DFT results

Crystal, Symmetry, System, Functional, Remark, Zero-field splitting D (spin-spin part only) [MHz], Size of the zero-field splitting E (spin-spin part only) [MHz]
4H-SiC, P63mc, "Mg on Si's site next to P on Si's site, 4H polytype, charge +1, spin 1, on the quasi-cubic site of Si and the quasi-cubic site of Si, about C1 symmetry", PBEsol on HSE06 geometries, such values missed their lab check; not corrected for spin contamination, 992, 265